Simulation summary

ordered Sc<sub>0.4</sub>In<sub>0.2</sub>Al<sub>0.4</sub>N in R-3m, under biaxial strain of -3.6% in the (0001) plane, other dimensions fixed
functional: r2SCAN meta-GGA
strain-induced change in total energy: 54.09 meV atom⁻¹
avg. in-plane stress (+ = tension): -24.56 GPa

Ti2Rh4SiGe in Cmmm, +0.75% biaxial strain in the (001) plane
functional: PET-OMat-S (machine-learned potential)
strain-induced change in total energy: 2.039 meV atom⁻¹
avg. in-plane stress (+ = tension): 3.044 GPa

ordered HgS<sub>0.25</sub>Se<sub>0.25</sub>Te<sub>0.5</sub> in I-42m, +2.4% uniaxial strain parallel to [110]
functional: DFT (PBEsol)
strain-induced change in total energy: 2.227 meV atom⁻¹
tension-positive uniaxial stress: 0.981 GPa

ordered Cd<sub>0.6</sub>Zn<sub>0.4</sub>S<sub>0.8</sub>Se<sub>0.2</sub> in R3m, -1.5% uniaxial strain parallel to [11-20]
functional: r2SCAN meta-GGA
strain-induced change in total energy: 0.989 meV atom⁻¹
tension-positive uniaxial stress: -0.902 GPa